Within DFT (LDA), a thin (10-10)-oriented layer of Zr3Ir2PdAl3 (about 12 Å thick (on the ordered crystal's own axes), with Hf for the outermost Zr) is found to have a calculated electronic band gap of 0.0 eV.
Within DFT (r2SCAN), Ti2RuNi2Al5 (space group P4/mmm) is found to have a unit cell dimension a of 2.906 Å, a unit cell dimension c of 16.42 Å, a density of 5.377 g/cc, an average nearest-neighbor distance of 2.595 Å and a separation of the closest pair of atoms of 2.484 Å.
Within r2SCAN+D3(BJ), neutral V_S (site 3 of 6) in MoReS3Se (space group Cm) (24-atom cell, from the pure elements) is found to have a defect formation energy of 1.8 eV.
YIn3Ir4O14 (space group R-3m) was studied in hybrid DFT (HSE06), where its electronic density of states near the Fermi level (within about 0.4 eV) equals 0.154 states/eV per atom, its spin polarization near E_F equals -36.27 % and its max. atomic spin moment m_s equals 0.968 Bohr magnetons.
Neutral V_Ga (site 3 of 3) in Y2PdAu3Ga4 (space group P-4m2) (30-atom cell) was studied in MS-B86bl, where its electronic density of states near the Fermi level (within about 0.4 eV) equals 0.443 states/eV per atom.
Neutral V_Co in CoIn6 (space group P4/mmm) (28-atom cell, In-rich) was studied in PET-OMat-S (machine-learned potential), where its defect formation energy equals 0.2 eV.
The (0001) surface of Ru2Co (space group P-3m1) (6.3 Å film) was studied in PBEsol+SOC, where its net magnetic moment μ equals 0.2 μB per atom.
Neutral O_i in LaZnAl (space group Pnma) (24-atom cell) was studied in DFT (LDA), where its electronic density of states near the Fermi level (within about 0.4 eV) equals 0.536 states/eV per atom.
Sc5SiSe4 (space group I4/m) was studied in OFR2, where its electronic density of states near the Fermi level (within about 0.4 eV) equals 0.496 states/eV per atom.
Be_Ni (site 1 of 2) in alpha-NiMoO4 (1 in 4) was studied in PBEsol+DMFT, where its max. long-lived d moment (PM state) equals 1.831 Bohr magnetons and its largest equal-time local magnetic moment of any d shell equals 1.886 Bohr magnetons.
Within DFT-PBEsol, Ca_Y (15-fold site) in Y5Si3 (space group P6_3/mcm) (5% Ca) is found to have an electronic density of states near the Fermi level (within about 0.4 eV) of 0.675 states/eV per atom.
Neutral V_Ni (site 2 of 3) in IrPd3Ni4Si8 (space group Cm) (32-atom cell) was studied in DFT (r2SCAN), where its mean outward displacement of first-shell atoms from the defect site equals -0.041 Å and its maximum displacement of a host atom from its unrelaxed position equals 0.212 Å.
Rb4GeO4 (space group P-1) was studied in DFT-PBEsol, where its electron effective mass m* equals 0.38 mₑ.
Within hybrid DFT (HSE06), Ca2Ag3AlSn4 (space group C222) is found to have an electronic density of states near the Fermi level (within about 0.4 eV) of 0.179 states/eV per atom.
Within DFT (r2SCAN), neutral Cr_Mn in MnCr2Se4 (space group Fd-3m) (28-atom cell) is found to have a mean outward displacement of first-shell atoms from the defect site of -0.018 Å and a maximum displacement of a host atom from its unrelaxed position of 0.018 Å.
A sheet of 4H-PbI2 (space group P63mc) (1 layer) was studied in r2SCAN+rVV10, where its VBM depth below vacuum equals 6.7 eV.
Within DFT (r2SCAN), P_O (6-fold site) in 12R-Ba4CeMn3O12 (1 in 36) (remark: not the ground state) is found to have a net spin magnetisation per cell of 28 Bohr magnetons and a max. atomic spin moment m_s of 2.510 Bohr magnetons.
Within DFT-PBEsol, SrScAgTe3 (space group P2_1/m) is found to have a lowest Γ-point phonon frequency excluding acoustic modes (imaginary reported as negative) of 35.30 cm^-1.
Within r2SCAN+D3(BJ), neutral Sb_In (site 5 of 6) in In6AlAs2Sb5 (space group Cm) (42-atom cell) (remark: doubtful) is found to have a net spin magnetisation per cell of 0.222 Bohr magnetons and a max. atomic spin moment m_s of 0.035 Bohr magnetons.
Neutral V_Ir in Sr2IrN2 (space group I4/mmm) (25-atom cell, from the pure elements) was studied in DFT-PBEsol, where its defect formation energy equals 1.9 eV.
Within r2SCAN+D3(BJ)-ATM, a neutral Ca-on-Sr antisite in Sr2CaMoN4 (space group Pmn21) (32-atom cell, from the pure elements) is found to have a defect formation energy of -0.3 eV.
A neutral Ga-on-Ge antisite (site 2 of 3) in La2Zn3GaGe4 (space group P-4m2) (30-atom cell) was studied in r2SCAN+SOC, where its electronic density of states near the Fermi level (within about 0.4 eV) equals 0.305 states/eV per atom.
Within DFT-PBEsol, Ag3AuSn4Sb4 (space group P-43m) is found to have a Voigt–Reuss–Hill shear modulus of 4.87 GPa, a VRH-averaged elastic modulus E of 14.28 GPa, a Γ-point frequency of the computational cell's topmost phonon branch of 126.0 cm^-1, an excess enthalpy over a mechanical mixture of F-43m AgSnSb and F-43m AuSnSb of 1.35 meV per atom, a Poisson's ratio (Voigt–Reuss–Hill average) of 0.465 and a polycrystalline longitudinal sound velocity of 3.048 km/s.
Al_In in Hf2Pd3In (space group P-3m1) (1 in 6) was studied in hybrid DFT (HSE06), where its substitution energy E_sub equals -0.4 eV.
Within hybrid DFT (HSE06), the (110) surface of MgTiAuAg (space group F-43m) (9.1 Å film) is found to have a workfunction of 4.2 eV.
ordered Cs0.5Li0.5Cl (space group P4/nmm) was studied in DFT-PBEsol, where its enthalpy of formation equals -2.0 eV/atom.
As substituting for Ti in geikielite (MgTiO3) (space group R-3) (1 in 8) was studied in MACE-MPA-0 (machine-learned potential), where its substitution energy E_sub equals 6.0 eV.
A neutral Cu vacancy in YCuSi (space group P4/nmm) (24-atom cell, from the pure elements) was studied in SevenNet-0 (machine-learned potential), where its defect formation energy equals 1.0 eV.
Within HSE12, VSn2 (space group P6_222) is found to have an electronic density of states near the Fermi level (within about 0.2 eV) of 0.310 states/eV per atom, a spin polarization near E_F of -31.71 % and a max. atomic spin moment m_s of 2.009 Bohr magnetons.
Within HSE06+D3, a sheet of CaI2 (space group R-3m) (4 layers) is found to have a calculated smallest valence-to-conduction band gap at the same k-point of 5.382 eV.
Within v2-sregTM, EuCdSn (space group P6_3mc) (remark: doubtful) is found to have an electronic density of states near the Fermi level (within about 0.2 eV) of 1.754 states/eV per atom.
Within PET-OMat-S (machine-learned potential), Mg2Y3Au3In (space group Amm2) (remark: without LO-TO splitting) is found to have a highest-frequency Γ mode without LO–TO splitting of 248 cm^-1.